Calculated properties

Task: estimate the HSE06 on r2SCAN geometries result for an O atom (bonded to 2 In and 1 Ga; 3.49 Å from the defect) at interstitial H (charge -1; as H on metal; nearest metals Zn at 1.7 Å, Zn at 1.8 Å, Ga at 3.3 Å, In at 3.5 Å and In at 3.6 Å) in amorphous InGaZnO4 of low density (5.24 g/cm³) (remark: such values missed their lab check; a learned potential made the glass; usually not the lowest form at this charge; includes a lasting rearrangement of the glass).
Answer: C_Q (e²qQ/h) of ¹⁷O 5.56 MHz